Mg2RhSi [P63/mmc] by DFT-r2SCAN -> lattice constant a 4.165 Å, lattice constant c 8.879 Å, density 4.472 g/cm³, mean distance to the nearest neighbour 2.608 Å, shortest distance between two atoms 2.405 Å
hexagonal GaIr3Y2 [P6_3/mmc], Zn at the Ga position (ZnGa), 1 in 6 by DFT-r2SCAN -> lattice constant a 5.525 Å, lattice constant c 8.086 Å, mean distance from the doped site to its 6 nearest neighbours 2.611 Å, change in volume per atom -0.048 %
zinc blende HgSe, Hf at the Hg position (HfHg), 1 in 16 by DFT-r2SCAN -> lattice constant a 6.229 Å, mean distance from the doped site to its 4 nearest neighbours 2.539 Å, change in volume per atom 2.177 %
tetragonal ZnPt2SrGe [I-4m2] by DFT-r2SCAN -> lattice constant a 4.393 Å, lattice constant c 10.35 Å, density 10.24 g/cm³, mean distance to the nearest neighbour 2.694 Å, shortest distance between two atoms 2.520 Å